Within r2SCAN meta-GGA, La₂RhCu (Amm2, orthorhombic) is found to have a wavelength of the reflectance dip of 410 nm and a reflectance at the dip of 48 %.
Within r2SCAN meta-GGA, HfTi₂Ni₂Pd₂As₄ (Pm, monoclinic) is found to have a plasma frequency of 0.87 eV, a Fermi velocity v_F (rms) of 2.08 ×10⁵ m/s, a product of resistivity and mean free path of 142 ×10⁻¹⁶ Ω m², a smallest principal plasma frequency of 0.61 eV, an ω_p,max of 1.12 eV and a resistivity × MFP along the best axis of 84.1 ×10⁻¹⁶ Ω m².